First-principles data

[BEEF-vdW] Sc6Al2O (Fm-3m, no. 225): crystal density = 3.27 g/cm³, decomposition energy (negative if stable) = 32 meV atom⁻¹, total density of states (TDOS) at EF = 1.03 per eV per atom
[r2SCAN] tungsten(VI) oxide (Pnma, no. 62): crystal density = 7.44 g/cm³, decomposition energy (negative if stable) = 80 meV atom⁻¹, cohesion energy = 6.36 eV per atom [measured: WO3 (P21/c): density 7.16 g/cm³ (crystalline, approximate), cohesive energy 2439.8 kJ/mol (standard enthalpy of atomisation at 298 K)]
[r2SCAN] LaRuGeF (P4/nmm, no. 129): crystal density = 7.58 g/cm³, decomposition energy (negative if stable) = 28 meV atom⁻¹, cohesion energy = 5.71 eV per atom, total density of states (TDOS) at EF = 0.28 per eV per atom
[r2SCAN+rVV10] Lu6CuSn2 (P-62m, no. 189): crystal density = 9.96 g/cm³, decomposition energy (negative if stable) = 45 meV atom⁻¹, cohesion energy = 4.77 eV per atom, total density of states (TDOS) at EF = 0.49 per eV per atom